{"formula": "B replacing Si at the (211) twin in C11b-structured WSi2", "case": "one segregated atom for every 0.85 nm² of boundary", "xc": "r²SCAN", "remark": "not checked against measurements", "energy to transfer the solute from a substitutional site in bulk WSi2 to its most stable site on either fracture surface [eV]": -0.20}